Simulation summary

When N2 over fluorinated c-In2O3(111) (bixbyite, 3.4 F_br per nm²) (associative (non-dissociative) adsorption at 0.56 nm⁻²) is calculated with r²SCAN+rVV10, the shortest bond from adsorbate N to surface In is 2.71 Å and the largest change in N-N bond length on adsorption is 0.000 Å.